Compound, Symmetry, Case, Functional, Result
Y-V-Pd compound Y₃VPd₁₂, #123, "Va(Pd) (q = 0) (site 5 of 5), 32-atom cell", r2SCAN+SOC, electronic density of states near the Fermi level (within about 0.4 eV) 0.471 states/eV per atom
Ni-Ag-In compound NiAgIn₂, #44, "(0 1 0)-oriented surface, 10.8 Å film", HSE, calculated band-gap energy 0.00 eV